Computed values

Task: estimate the binary-encounter-Bethe (BEB) theory on G0W0 levels//ωB97X-D3(BJ) result for gaseous PEt3 (name: triethylphosphine) (remark: not checked against measurements).
Answer: incident electron energy at maximum ionization cross section 68 eV

Task: estimate the HSE06 on r2SCAN+rVV10 geometries result for t-phase ZrO2 (space group P42/nmc) with 6.25 cation% Al and 3.12 cation% W (fully relaxed, single Zr29Al2WO64 SQS) (remark: the same calculation in r2SCAN+rVV10 missed its lab check; the tetragonal cell is distorted, and is tetragonal only on average).
Answer: E − E_Pca2_1 -11.5 meV per formula unit

Q: What does PBEsol ΔSCF on r2SCAN+rVV10 geometries give for a surface O atom (bonded to Hf, and to Al of the adsorbate; 0.7 Å above the adsorbate-free surface's top heavy atom) beside reacted AlCl3 (split into AlCl2 (on Hf and O) and Cl (on Hf)) on bare monoclinic-phase HfO2 (001) substrate (adsorbate coverage of 0.95 per nm²) (remark: its lab check passed, but had no case like this; the surface is metastable, as it has a lower form; other products may be lower)?
A: The O 1s binding energy (referenced to the vacuum level of the adsorbate-free surface, calibrated to one measured line) is 535.51 eV and the oxygen 1s core-electron binding energy shift (ΔCEBE) from the same level in the substrate is -0.67 eV.

Task: estimate the ωB97M-V/C-PCM//B3LYP-D4 result for the aqueous cleavage of the Si-Br bond of Si(SiH3)3-Br (a cluster model of silicon after a halogen's etch) by HF (3 further explicit waters, etchant at 1 mol/L, associative path) (remark: this method missed its lab check).
Answer: overall free-energy barrier ΔG‡ (25 °C, largest climb from the reactants or any earlier minimum) 39.0 kJ mol⁻¹ and base-10 logarithm of the per-bond Eyring rate in s⁻¹ at 25 °C and an etchant concentration of 1 mol L⁻¹ 6.0

Q: What does harmonic transition-state theory on RPBE//rev-vdW-DF2 give for the reaction Mo(C6H6)2* → Mo(cyclo[CCHCHCHCHCH])(C6H6)* + H* on Mo(110) (remark: an adsorbate's ring lies on the surface, and has nearly left its metal)?
A: The log10(k_rev/s⁻¹) at 300 °C, per site at unit coverages is -14.4.

Task: estimate the rev-vdW-DF2 result for AlH(CH3)2 adsorbed on Al-terminated RuAl(100) precovered with 1.9 dmbd per nm² (1.61 nm² cell, dmbd: 2,3-dimethylbutadiene) (remark: this method missed its lab check on clean surfaces; the clean surface's cell may differ in width).
Answer: adsorption energy penalty vs. the clean surface (positive = weaker binding) 0.22 eV

Q: What does harmonic transition-state theory on r2SCAN+rVV10//rev-vdW-DF2 give for the surface reaction Co(CH3C(O)CC(CH3)O)(acac)(ads) → Co(acac)(ads) + CH3C(O)CC(CH3)O(ads) on the Co/Si termination of CoSi2(110) (acac: acetylacetonate) (remark: the same calculation in rev-vdW-DF2 missed its lab check on barriers; the barrier may be too low, as DFT didn't follow the whole path; the barrier may be far too high, as the path may not begin at the reactant's lowest pose)?
A: The decadic logarithm of the forward rate coefficient in s⁻¹ at 200 °C is 8.7, the decadic logarithm of the forward rate coefficient in s⁻¹ at 300 °C is 9.3 and the decadic logarithm of the forward rate coefficient in s⁻¹ at 400 °C is 9.7.

Task: estimate the r2SCAN+rVV10 result for the reaction O-H* + InCl3 → O-InCl2* + HCl (first ligand exchange) on hydroxylated β-Ga2O3 substrate, (010) face, OH site density 5.8 nm^-2 (terminal) and 5.8 nm^-2 (bridging) (in-plane supercell area 1.37 nm²) (remark: a more strongly bound state lies off this path).
Answer: zero-point vibrational energy (ZPVE) correction to the adsorption energy of the reactant before it reacts 0.05 eV